{"formula": "C6H2F4O2", "sg": "P2_1/c, no. 14", "case": "at 2 gigapascals", "xc": "r2SCAN+D3(BJ)", "mean electron mass [electron masses]": 0.60}
{"formula": "CdZnSnO4", "sg": "P2/m, no. 10", "xc": "DFT (PBEsol)", "volume [Å³ per atom]": 12}
{"formula": "BaMgAsO4F", "sg": "C2/c, no. 15", "xc": "HSE06 hybrid DFT", "mean electron mass [electron masses]": 0.45}
{"formula": "ZrSnSe2S2", "sg": "P-4", "case": "at 1.5 GPa", "xc": "rSCAN", "remark": "doubtful", "hole mass (harmonic mean over directions) [m_e]": 1.110}
{"formula": "MnPt5", "sg": "Cmmm, no. 65", "xc": "WC", "density of states within about 0.2 eV of the Fermi level [states/eV per atom]": 1.052, "spin polarisation near the Fermi level [%]": 23.09, "largest spin moment on one atom [μB]": 3.671}
{"formula": "Sc9Al3N2", "sg": "P-3m1, no. 164", "xc": "DFT (PBEsol)", "density of states within about 0.4 eV of the Fermi level [states/eV per atom]": 0.755}
{"formula": "PdCuAsSeS", "sg": "Cmc21", "xc": "BEEF-vdW", "volume [Å³ per atom]": 20}
{"formula": "L10 AuCu", "sg": "P4/mmm, no. 123", "case": "uniaxial ε_[110] = +1.6%, ε_⊥ = 0", "xc": "DFT (PBEsol)", "theoretical band gap [eV]": 0.0}